Simulation summary

| formula | case | method | remark | E_seg vs. substitutional solute in bulk Cu (E_seg < 0: segregation favored) [eV] |
|---|---|---|---|---|
| Ge-doped Cu Σ5 (210)[001] symmetric tilt grain boundary (fcc) | solute on the Cu site 2.6 Å away from the interface plane, boundary area of 0.86 nm² per solute atom | r2SCAN | this method missed its lab check | -0.04 |